Simulation summary

Calculations on the (110) tetragonal Mo₄NiGe₃ surface (#140) (non-spin-polarized) with DFT (r2SCAN) yield a surface energy γ of 1.98 J/m^2.